First-principles data

r2SCAN+rVV10 predicts that a free-standing (101) slab of polar orthorhombic (Pca21) ZrO2 with 8 cation layers (c as the polar axis, uptake of 4 H2O per surface in a 37 Å² cell) (remark: not checked against measurements; it may have no barrier to the lower form; only metastable) has a mean Bader charge of H2O bound to no cations (at the polarization's negative face) of 0.00 e, a mean metal–H2O distance for H2O bonded to 1 metal atom at the negative polar face of 2.27 Å and a ⟨q_Bader⟩ for H2O coordinated by 1 cation on the negative polar face of -0.02 e.
r2SCAN+rVV10 gives a free-standing (010) film of 6 cation layers cut from polar orthorhombic (Pca21) Hf0.5Zr0.5O2 (polar axis c, Hf and Zr in alternate planes, with 4 H2O taken up on each face per 27 Å² cell) (remark: not checked against measurements) a mean q_Bader of H2O at the surface (cation coordination number 0) of 0.00 e.